Computed values

bare wurtzite ZnO(10-10), Cl atom (bonded to Mo, and to Zn of the surface) of intact adsorbed MoO2Cl2, coverage 0.75 per nm²; HSE06 ΔSCF on r2SCAN+rVV10 geometries (remark: not checked against measurements; partly dissociated, with a bond stretched by over 18%; at best metastable, as a reacted form is lower); Cl 2p3/2 binding energy shift relative to Cl bonded to Mo in gas-phase MoO<sub>2</sub>Cl<sub>2</sub> -2.50 eV
bare Ta(110) slab, Cl atom (in ClSi; bonded to Si) of reacted Si2Cl6 (split into ClSi (on Ta), 5 × Cl (on Ta) and Si (on Ta)), adsorbed at a surface density of 0.81 × 10¹⁴ per cm²; PBEsol ΔSCF on r2SCAN+rVV10 geometries (remark: not checked against measurements; other products may be lower); Cl 2p3/2 BE shift (after adding the work function of the surface without adsorbates, reference: Cl attached to Si in Si<sub>2</sub>Cl<sub>6</sub> vapor) -2.73 eV
bare Co(0001), Cl atom (in Cl4W; bonded to W, and to 2 Co of the surface; Cl-W 2.43 Å, Cl-surface Co 2.49 to 2.55 Å) of reacted WCl6 (split into Cl4W (on Co) and 2 × Cl (on Co)), coverage 1.19 per nm²; PBEsol ΔSCF on r2SCAN+rVV10 geometries (remark: not checked against measurements; other products may be lower); Cl 2p3/2 BE shift (after adding the work function of the surface without adsorbates, reference: Cl attached to W in WCl<sub>6</sub> vapor) -1.45 eV
Ru(0001), with a quarter layer of O in hcp hollows (2×2), Cl atom (bonded to Nb, and to Ru of the surface; one of 2 alike) of intact adsorbed NbCl5, coverage 0.99 per nm²; r2SCAN ΔSCF on r2SCAN+rVV10 geometries (remark: not checked against measurements); ΔE<sub>B</sub>(Cl 2p3/2) + Φ(adsorbate-free surface), relative to the average over 5 Cl bonded to Nb in gaseous NbCl<sub>5</sub> -2.09 eV; initial-state part of the Cl 2p3/2 shift (relative to Cl bonded to Nb in gaseous NbCl5, a mean over 5 such atoms, after adding the adsorbate-free surface's work function) 0.18 eV; final-state (screening) part of the Cl 2p3/2 shift (relative to Cl bonded to Nb in gaseous NbCl5, a mean over 5 such atoms, after adding the adsorbate-free surface's work function) -2.27 eV
bare (101) surface of anatase TiO<sub>2</sub>, Cl atom (bonded to Zr, and to Ti of the surface; one of 3 alike) of intact adsorbed ZrCl4, adsorbed at a surface density of 0.86 × 10¹⁴ per cm²; HSE06 ΔSCF on r2SCAN+rVV10 geometries (remark: not checked against measurements); Cl 2p3/2 binding energy shift relative to Cl bonded to Zr in gas-phase ZrCl<sub>4</sub> -2.16 eV
CoSi<sub>2</sub>(111) without adsorbates, its outer trilayer consisting of one Co plane between two Si planes, Cl atom (bonded to Mo, and to Si of the surface; one of 2 alike) of intact adsorbed MoCl5, adsorbed at a surface density of 0.91 × 10¹⁴ per cm²; PBEsol ΔSCF on r2SCAN+rVV10 geometries (remark: not checked against measurements; at best metastable, as a reacted form is lower); Cl 2p3/2 BE shift (after adding the work function of the surface without adsorbates, reference: Cl attached to H in HCl vapor) -3.22 eV
(10-10)-oriented AlN whose outermost Al atoms each carry one OH and whose outermost N atoms each carry one H, Cl atom (bonded to Zr; one of 4 alike) of intact adsorbed ZrCl4, adsorbed at a surface density of 1.08 × 10¹⁴ per cm²; PBEsol ΔSCF on r2SCAN+rVV10 geometries (remark: not checked against measurements; the surface is metastable, as it has a lower form); Cl 2p3/2 binding energy shift relative to Cl bonded to Zr in gas-phase ZrCl<sub>4</sub> -2.82 eV
hydroxylated monoclinic HfO2(-111), with 2.3 terminal OH and 2.3 bridging OH per nm², Cl atom (bonded to Ge, and to Hf of the surface) of intact adsorbed GeCl4, coverage 0.76 per nm²; PBEsol ΔSCF on r2SCAN+rVV10 geometries (remark: not checked against measurements; at best metastable, as a reacted form is lower); Cl 2p3/2 binding energy shift relative to Cl bonded to Ge in gas-phase GeCl<sub>4</sub> -2.73 eV
hydroxyl-terminated α-Al<sub>2</sub>O<sub>3</sub>(0001) at a bridging OH coverage of 15.3 nm⁻², Cl atom (in Cl2Hf; bonded to Hf; one of 2 alike) of the adsorbed product of the step O-H* + O-HfCl3* → (O)2HfCl2* + HCl (earlier: HfCl4 binds at O-H and loses Cl as HCl), adsorbed at a surface density of 0.73 × 10¹⁴ per cm²; HSE06 ΔSCF on r2SCAN+rVV10 geometries (remark: not checked against measurements; the product may have lower forms); Cl 2p3/2 binding energy shift relative to Cl bonded to Hf in gas-phase HfCl<sub>4</sub> -3.48 eV
TiN(111) slab capped by a complete O plane in place of the next N plane, with one O–H bond per three capping O atoms, Cl atom (in Cl3Ti; bonded to Ti; one of 3 alike) of the adsorbed product of the step O-H* + TiCl4 → O-TiCl3* + HCl, adsorbed at a surface density of 1.08 × 10¹⁴ per cm²; RPBE ΔSCF on r2SCAN+rVV10 geometries (remark: not checked against measurements; an idealized termination; the product may have lower forms); Cl 2p3/2 BE shift (after adding the work function of the surface without adsorbates, reference: Cl attached to Ti in TiCl<sub>4</sub> vapor) -4.63 eV
bare GaN(10-10) surface, Cl atom (bonded to Si; Cl-Si 2.09 Å; one of 2 alike) of intact adsorbed Si2Cl6, adsorbed at a surface density of 1.01 × 10¹⁴ per cm²; r2SCAN ΔSCF on r2SCAN+rVV10 geometries (remark: not checked against measurements; partly dissociated, with a bond stretched by over 18%; at best metastable, as a reacted form is lower); Cl 2p3/2 binding energy shift relative to Cl bonded to Si in gas-phase Si<sub>2</sub>Cl<sub>6</sub> -1.85 eV; initial-state component of the Cl 2p3/2 binding energy shift with respect to Cl bound to Si in gaseous Si<sub>2</sub>Cl<sub>6</sub> -0.36 eV; final-state relaxation contribution to the Cl 2p3/2 chemical shift from chlorine bonded to silicon in the free Si<sub>2</sub>Cl<sub>6</sub> molecule -1.49 eV
pristine (010) facet of β-phase Ga<sub>2</sub>O<sub>3</sub>, Cl atom (bonded to Hf; Cl-Hf 2.36 Å) of intact adsorbed HfCl4, adsorbed at a surface density of 0.73 × 10¹⁴ per cm²; PBEsol ΔSCF on r2SCAN+rVV10 geometries (remark: not checked against measurements; the surface is metastable, as it has a lower form; at best metastable, as a reacted form is lower; a bond of the surface opens); Cl 2p3/2 binding energy shift relative to Cl bonded to Hf in gas-phase HfCl<sub>4</sub> -2.01 eV
bare Cu(100) slab, Cl atom (bonded to 4 Cu of the surface) of reacted SiHCl3 (split into Cl2HSi (on Cu) and Cl (on Cu)), adsorbed at a surface density of 0.99 × 10¹⁴ per cm²; RPBE ΔSCF on r2SCAN+rVV10 geometries (remark: not checked against measurements; other products may be lower); Cl 2p3/2 BE shift (after adding the work function of the surface without adsorbates, reference: Cl attached to Si in SiHCl<sub>3</sub> vapor) -3.47 eV
bare (-111) surface of monoclinic ZrO<sub>2</sub>, Cl atom (bonded to 2 Zr of the surface) of reacted GeCl4 (split into Cl3Ge (on O and Zr) and Cl (on Zr)), adsorbed at a surface density of 0.75 × 10¹⁴ per cm²; r2SCAN ΔSCF on r2SCAN+rVV10 geometries (remark: not checked against measurements; other products may be lower); Cl 2p3/2 binding energy shift relative to Cl bonded to Ge in gas-phase GeCl<sub>4</sub> -3.23 eV; initial-state component of the Cl 2p3/2 binding energy shift with respect to Cl bound to Ge in gaseous GeCl<sub>4</sub> -1.70 eV; final-state relaxation contribution to the Cl 2p3/2 chemical shift from chlorine bonded to germanium in the free GeCl<sub>4</sub> molecule -1.53 eV
zinc-blende ZnS(110) at one H<sub>2</sub>S per top Zn, of which 1/3 have split into SH and H, Cl atom (in Cl5Si2; bonded to Si; accepting an H bond from S; one of 5 alike) of the adsorbed product of the step S-H* + Si2Cl6 → S-Si(SiCl3)Cl2* + HCl (SiCl3 = trichlorosilyl), adsorbed at a surface density of 0.82 × 10¹⁴ per cm²; PBEsol ΔSCF on r2SCAN+rVV10 geometries (remark: not checked against measurements; the surface is metastable, as it has a lower form; the product may have lower forms); Cl 2p3/2 binding energy shift relative to Cl bonded to Si in gas-phase Si<sub>2</sub>Cl<sub>6</sub> -1.70 eV
clean, distorted cubic TaN(100) surface, Cl atom (bonded to Ta of the surface; one of 2 alike) of reacted SOCl2 (split into OS (on Ta) and 2 × Cl (on Ta)), adsorbed at a surface density of 0.65 × 10¹⁴ per cm²; RPBE ΔSCF on r2SCAN+rVV10 geometries (remark: not checked against measurements; the thin slab distorts; the surface is metastable, as it has a lower form; the slab is probably too thin, so it may be 0.4 eV off; other products may be lower); Cl 2p3/2 BE shift (after adding the work function of the surface without adsorbates, reference: Cl attached to S in SOCl<sub>2</sub> vapor) -4.82 eV
GaAs(110), with one OH on each top Ga and one H on each top As, Cl atom (in Cl5Si2; bonded to Si; one of 5 alike) of the adsorbed product of the step O-H* + Si2Cl6 → O-Si(SiCl3)Cl2* + HCl (SiCl3 = trichlorosilyl), coverage 0.74 per nm²; HSE06 ΔSCF on r2SCAN+rVV10 geometries (remark: not checked against measurements; the surface is metastable, as it has a lower form; the product may have lower forms); Cl 2p3/2 binding energy shift relative to Cl bonded to Si in gas-phase Si<sub>2</sub>Cl<sub>6</sub> -1.15 eV
bare Ni(111) slab, Cl atom (in Cl4Mo; bonded to Mo, and to 2 Ni of the surface; one of 2 alike) of the adsorbed product of the step MoCl5 → MoCl4* + Cl*, adsorbed at a surface density of 1.20 × 10¹⁴ per cm²; r2SCAN ΔSCF on r2SCAN+rVV10 geometries (remark: not checked against measurements; the product may have lower forms); Cl 2p3/2 BE shift (after adding the work function of the surface without adsorbates, reference: Cl attached to H in HCl vapor) -3.88 eV; Cl 2p3/2 BE shift, initial-state part (adsorbate-free surface WF added, reference: Cl bonded to H in gas-phase HCl) 0.40 eV; Cl 2p3/2 BE shift due to final-state effects, referenced to Cl bound to H in HCl vapor (WF of the adsorbate-free surface added to the BE) -4.28 eV
bare W(110), Cl atom (bonded to 3 W of the surface) of reacted TaCl5 (split into Cl4Ta (on W) and Cl (on W)), coverage 0.88 per nm²; PBEsol ΔSCF on r2SCAN+rVV10 geometries (remark: not checked against measurements; other products may be lower); ΔE<sub>B</sub>(Cl 2p3/2) + Φ(adsorbate-free surface), relative to the average over 5 Cl bonded to Ta in gaseous TaCl<sub>5</sub> -1.45 eV
uncovered (111) face of In<sub>2</sub>O<sub>3</sub> in its bixbyite form, Cl atom (bonded to 2 In of the surface) of reacted SiH2Cl2 (split into ClH2Si (on O) and Cl (on In)), adsorbed at a surface density of 0.56 × 10¹⁴ per cm²; PBEsol ΔSCF on r2SCAN+rVV10 geometries (remark: not checked against measurements; other products may be lower); Cl 2p3/2 binding energy shift relative to Cl bonded to Si in gas-phase SiH<sub>2</sub>Cl<sub>2</sub> -3.05 eV
bare Rh(111) slab, Cl atom (bonded to 3 Rh of the surface) of the adsorbed product of the step MoOCl4 → MoOCl3* + Cl*, adsorbed at a surface density of 1.01 × 10¹⁴ per cm²; r2SCAN ΔSCF on r2SCAN+rVV10 geometries (remark: not checked against measurements; the product may have lower forms); Cl 2p3/2 BE shift (after adding the work function of the surface without adsorbates, reference: Cl attached to Mo in MoOCl<sub>4</sub> vapor) -2.16 eV; Cl 2p3/2 BE shift, initial-state part (adsorbate-free surface WF added, reference: Cl bonded to Mo in gas-phase MoOCl<sub>4</sub>) 0.53 eV; Cl 2p3/2 BE shift due to final-state effects, referenced to Cl bound to Mo in MoOCl<sub>4</sub> vapor (WF of the adsorbate-free surface added to the BE) -2.69 eV
H–Si(110) (one Si–H bond per top-layer atom), Cl atom (bonded to Si of the surface; one of 2 alike) of reacted Cl2 (split into 2 × Cl (on Si)), adsorbed at a surface density of 0.80 × 10¹⁴ per cm²; PBEsol ΔSCF on r2SCAN+rVV10 geometries (remark: not checked against measurements; other products may be lower); Cl 2p3/2 BE shift (reference: Cl attached to Cl in Cl<sub>2</sub> vapor) -3.99 eV
bare Al(111) slab, Cl atom (bonded to W) of intact adsorbed WCl5, adsorbed at a surface density of 0.91 × 10¹⁴ per cm²; PBEsol ΔSCF on r2SCAN+rVV10 geometries (remark: not checked against measurements; may be in another magnetic state; a charge-transfer final state, so the main line may lie higher); Cl 2p3/2 BE shift (after adding the work function of the surface without adsorbates, reference: Cl attached to H in HCl vapor) -5.89 eV
bare Pnma-NiSi(010) (shortest cell edge along b), Cl atom (in Cl3Nb; bonded to Nb, and to Si of the surface; Cl-Nb 2.91 Å, Cl-surface Si 2.13 Å) of reacted NbCl5 (split into Cl3Nb (on Ni and Si), Cl (on Si) and Cl (on Ni and Si)), adsorbed at a surface density of 0.89 × 10¹⁴ per cm²; r2SCAN ΔSCF on r2SCAN+rVV10 geometries (remark: not checked against measurements; the thin slab distorts; the surface is metastable, as it has a lower form; other products may be lower); ΔE<sub>B</sub>(Cl 2p3/2) + Φ(adsorbate-free surface), relative to the average over 5 Cl bonded to Nb in gaseous NbCl<sub>5</sub> -2.55 eV; initial-state part of the Cl 2p3/2 shift (relative to Cl bonded to Nb in gaseous NbCl5, a mean over 5 such atoms, after adding the adsorbate-free surface's work function) -0.52 eV; final-state (screening) part of the Cl 2p3/2 shift (relative to Cl bonded to Nb in gaseous NbCl5, a mean over 5 such atoms, after adding the adsorbate-free surface's work function) -2.03 eV
bare Mo(110) slab, Cl atom (bonded to 3 Mo of the surface) of reacted WOCl4 (split into Cl3OW (on Mo) and Cl (on Mo)), adsorbed at a surface density of 0.89 × 10¹⁴ per cm²; PBEsol ΔSCF on r2SCAN+rVV10 geometries (remark: not checked against measurements; other products may be lower); Cl 2p3/2 BE shift (after adding the work function of the surface without adsorbates, reference: Cl attached to W in WOCl<sub>4</sub> vapor) -1.84 eV